Calculated properties

Compound, Space group, Theory, net magnetization [μB per atom]
CrTa3Se6, "P6_322, hexagonal", r²SCAN, 0.31
MgZr2Co2, "P4/mbm, tetragonal", r²SCAN, 0.00
K2MnZr2Te6, "C2/m, monoclinic", r²SCAN+rVV10, 0.00
CsCuCo2Cl6, "C2/c, monoclinic", r²SCAN+U+rVV10, 0.00
SrCa2PuSe4, "P2/m, monoclinic", r²SCAN+rVV10, 0.74
Mo2CrMn5B2, "P4/mbm, tetragonal", r²SCAN, 0.07
trirutile copper(II) tantalate, -, r²SCAN, 0.11
Gd3SiSe2, Immm, r²SCAN+rVV10, 0.00
CaMnOS, Pnma, r²SCAN, 0.00
ScMn7Fe5, "Cm, monoclinic", r²SCAN, 1.08
Na3Tl3PuBr8, "R-3m, rhombohedral", r²SCAN+rVV10, 0.00
NaCuS4O14, P21/c, r²SCAN, 0.00
Tl2Pb3NpSe6, "C2/m, monoclinic", r²SCAN+rVV10, 0.00
CsLiNpTe3, "Cmcm, orthorhombic", r²SCAN+rVV10, 0.00
Pb2Bi2NiTi3O12, "P1, triclinic", r²SCAN+U, 0.00
K2CoCl4 (potassium tetrachlorocobaltate), "P2_1/c, monoclinic", r²SCAN+U+rVV10, 0.00